* α-quartz SiO2(10-10) with a vicinal OH density of 7.6 per nm², band of the bend of OH bonded to Si (mixed with the Si-O stretch of OH bonded to Si; the higher in wavenumber of 2 such; one mode per cell) at the reacting site after the step O-H* + HfCl4 → O-HfCl3* + HCl, 1.3 nm² per periodic cell: PBEsol (remark: not checked against measurements; the product may have lower forms) per-cell infrared absorption intensity for light polarized normal to the surface 0.1 km/mol
* Si(110) covered with hydrogen except at the reacting site, band of the bend of SiH bonded to Ge and two Si (2 modes per cell) at the reacting site after the step BH3(g) → BH2* + H* (at two bonded surface atoms (bare Ge and bare Ge)), 1.3 nm² per periodic cell: r2SCAN+rVV10 (remark: not checked against measurements; the product may have lower forms) per-cell infrared absorption intensity for light polarized normal to the surface 1.3 km/mol